DFT results

- N_O defect in melt-quenched amorphous InGaZnO4 (quench rate: 270 K/ps), avg. over sites: HSE06 hybrid DFT (remark: a learned potential made the glass; not checked against measurements, and a related check on crystals missed; the RPA puts such levels lower in energy) transition level below conduction band (+1/-1) 0.86 eV
- N_O in amorphous In-Ga-Zn-O (In:Ga:Zn = 4:1:1), O site, defect-free cell: d(O–Ga) = 1.98 Å, d(O–Zn) = 2.05 Å, d(O–In) = 2.11, 2.21 Å: HSE06 (relaxed in HSE06) (remark: a learned potential made the glass; not checked against measurements, and a related check on crystals missed; one site in one model; may include the glass's own relaxation) transition level below conduction band (0/-1) 1.03 eV, transition level above valence band (0/-1) 1.32 eV
- peroxide center from intrinsic hole trapping (q = +2) in amorphous indium-gallium-zinc oxide with a metal atom ratio of 2:1:2, avg. of sites at the VB top: DD-PBE0 (remark: a learned potential made the glass; not checked against measurements, and a related check on crystals missed) transition level below conduction band (+2/0) 1.88 eV, transition level above valence band (+2/0) 1.30 eV
- amorphous gallium zinc oxide (5:1 Ga:Zn) with one O replaced by N, O site, first coordination shell in the undefected structure: 2 Ga (1.81, 1.84 Å) + 1 Zn (2.08 Å): HSE06 hybrid DFT (remark: a learned potential made the glass; not checked against measurements, and a related check on crystals missed; the RPA puts such levels lower in energy; one site in one model) transition level below conduction band (+1/-1) 1.65 eV